Simulation summary

Formula	Symmetry	Case	Functional	Density of states within about 0.4 eV of the Fermi level [states/eV per atom]
Hf5SSe4Te5	P3m1	lattice fixed to that of Pt5SSe4Te5	N12	0.299